Calculations on SrMnSi2O6 in #15 with DFT (r2SCAN) yield a magnetization M of 0.0 μ_B/atom.
With TPSS, we obtain for PdNiP in P-62m an average volume per atom of 12 Å³ per atom.
With optB88-vdW, we obtain for Ba2HgCuO4 in P4/mmm (remark: doubtful: it includes the strain energy of another functional's geometry) a heat of formation of -2.0 eV/atom.
With DFT (r2SCAN), we obtain for MnZrSiO5 in P-1 a largest atomic spin magnetic moment of 4.540 μ_B.